Computed values

1. La2FeAlO6(11-20) slab [#148], terminated by O over O and O, from the bulk band edges: HSE06 hybrid DFT ionization energy 6.94 eV
2. Ga-1212 (Sr2YCu2GaO7), (310) facet, terminated by Cu over Ga, from the bulk band edges: HSE06 hybrid DFT ionization energy 5.00 eV
3. Cs2PtH6(111) slab [#225], terminated by Cs over 3 H, from the bulk band edges: HSE06 hybrid DFT ionization energy 5.50 eV
4. hexagonal elpasolite Cs2NaAlF6(01-12) slab, terminated by Cs over F, from the bulk band edges: HSE06 hybrid DFT ionization energy 7.93 eV